DFT results

With r²SCAN, we obtain for monoclinic CsSrTaO4 in P21/m a hull distance of 101 meV per atom, an atomisation energy per atom of 5.99 eV per atom, a mass per unit volume of 4.91 g/cm3 and a formation enthalpy with spin-orbit coupling of -2.872 eV per atom.

Calculations on Y4SbPTe2 in P2/m with r2SCAN+rVV10 yield an optical dielectric constant (real part, 633 nm) of 6.1 and an imaginary permittivity ε″ at 633 nm of 5.3.

With r2SCAN+rVV10, we obtain for monoclinic CsPd2Cl8 in P2/m a principal EFG component Vzz at the Cs site of 1.35 ×10²¹ V/m², an asymmetry parameter of the electric field gradient at Cs of 0.46, a Cs quadrupolar coupling constant CQ (absolute value) of 0.112 MHz and a maximum cesium nuclear quadrupole resonance (NQR) frequency of 0.023 MHz.

With HSE, we obtain for orthorhombic CoUS3 in Pnma a calculated band-gap energy of 0.6 eV.

Calculations on YZrCo8B2 in Cmmm with r²SCAN yield a highest spin moment in any atom-centred sphere of 1.93 μB.

Calculations on orthorhombic VCr5Ir6 in Immm with r²SCAN yield a highest spin moment in any atom-centred sphere of 2.71 μB.

Calculations on CsMoF5 in C2/c with r2SCAN+U yield an electron band mass of 21.00 m_0.

With r²SCAN, we obtain for tetragonal Fe2NiPdN in P4/mmm a μ_Fe of 2.80 μB, a μ_Ni of 0.36 μB, a μ_Pd of 0.38 μB and a μ_N of 0.04 μB.

Calculations on RbMnHfF7 in Cmcm with r2SCAN+U shifted to the HSE06 gap yield a direct absorption edge (α = 1 μm⁻¹) of 6.88 eV, a calculated excess of the optical onset over the energy gap of 0.52 eV, a direct absorption edge (α = 10 μm⁻¹) of 7.93 eV, an optical absorption coefficient for vertical transitions at a wavelength of 589 nm of 0.00 per μm and an ideal solar cell efficiency for a 0.5 μm thick absorber with direct absorption only of 0.0 %.

With r²SCAN, we obtain for tetragonal Y2Pt3CuAl4 in P-4m2 an energy width ΔE of the hyperbolic window of 0.00 eV and an interband ε2 averaged over 800–2500 nm of 41.

Calculations on rhombohedral Np2MnIr3 in R-3m with r²SCAN yield a R at λ = 450 nm of 54 %, a R at λ = 550 nm of 58 %, a R at λ = 633 nm of 62 % and a R at λ = 650 nm of 62 %.

With r²SCAN, we obtain for tetragonal Pd6CuSb in P4/mmm a Sb quadrupolar coupling constant CQ (absolute value) of 28.9 MHz and a maximum antimony nuclear quadrupole resonance (NQR) frequency of 8.67 MHz.

Calculations on cubic Y4Mn7Ge6 in Im-3m with r²SCAN yield a formation energy from the elements of -0.5 eV per atom.

With r2SCAN+SOC, we obtain for orthorhombic NbV3Mn4 in Pmmm an orbital moment per Nb atom (M ∥ c) of -0.021 μB and an orbital magnetic moment of niobium with spins along the a axis of -0.020 μB.

With r2SCAN+U, we obtain for monoclinic Li4NiMn3(PO4)4 in Pm a mh* along c of 4.8 m_0 and a mh* along b of 7.7 m_0.

Calculations on orthorhombic Sr2CaAlGe2 in Ibam with r²SCAN yield a formation energy from the elements of -0.5 eV per atom.

With r2SCAN+rVV10, we obtain for Rb2TiBr6 in Fm-3m a principal EFG component Vzz at the Rb site of 0.00 ×10²¹ V/m², a principal EFG component Vzz at the Ti site of 0.00 ×10²¹ V/m², a principal EFG component Vzz at the Br site of 17.5 ×10²¹ V/m², an asymmetry parameter of the electric field gradient at Br of 0.00, a Br quadrupolar coupling constant CQ (absolute value) of 131 MHz and a maximum bromine nuclear quadrupole resonance (NQR) frequency of 65.3 MHz.

Calculations on monoclinic BaRh3As2 in C2/m with r²SCAN yield an unscreened free-carrier plasma energy ħω_p of 2.58 eV, a smallest eigenvalue of the unscreened plasma frequency tensor of 1.53 eV, an energy of the lowest plasmon mode of 12.49 eV, a −Re(ε)/Im(ε) at a wavelength of 633 nm of 0.18, an absorptance averaged over the solar spectrum in the opaque limit of 45 % and a T_lum (film thickness 10 nm) of 31 %.

Calculations on monoclinic AgSnSe in P21/c with r2SCAN+rVV10 yield a calculated band-gap energy of 0.0 eV.

Calculations on tetragonal TiCoIr2 in P4/mmm with r²SCAN yield an optical dielectric constant (real part, 633 nm) of 11 and an imaginary permittivity ε″ at 633 nm of 30.

With r²SCAN, we obtain for hexagonal DyNiP in P63/mmc a R at λ = 450 nm of 32 %, a R at λ = 550 nm of 38 %, a R at λ = 633 nm of 54 % and a R at λ = 650 nm of 55 %.

With r²SCAN, we obtain for cubic Hf4Rh12P in Im-3m an electronic density of states N(EF) with SO coupling of 0.74 per eV per atom and a binding energy per atom relative to free atoms (SOC included) of 6.17 eV per atom.

With r2SCAN+SOC, we obtain for K2LiCoCl6 in P-3m1 a VB spin splitting of 0.00 meV, a k-linear spin-splitting coefficient of the valence band of 0.00 eV Å, a magnitude of the conduction-band spin splitting of 0.00 meV and a k-linear conduction-band spin-splitting coefficient of 0.00 eV Å.

Calculations on orthorhombic Cs2Zn(N3)4 in Pca21 with r²SCAN yield a NN N–N separation of 1.15 angstrom, a shortest Zn–N distance of 1.98 angstrom and a shortest Cs–N distance of 3.17 angstrom.